Simulation summary

1. C4HClN2S2 in P21/c, no. 14: DFT-r2SCAN r²SCAN energy gap without spin-orbit interaction 1.72 eV
2. MgCdO2 in Pmmn, no. 59: DFT-r2SCAN r²SCAN energy gap without spin-orbit interaction 1.71 eV
3. Cs3ScSb2 in Ibam, no. 72: DFT-r2SCAN r²SCAN energy gap without spin-orbit interaction 1.06 eV
4. Na4Al3Si3O12I in P-43n, no. 218: DFT-r2SCAN r²SCAN energy gap without spin-orbit interaction 4.84 eV